First-principles data

[HSEsol] cubic ordered Cd0.75Zn0.25Se (space group P-43m): formation energy = -0.75 eV per atom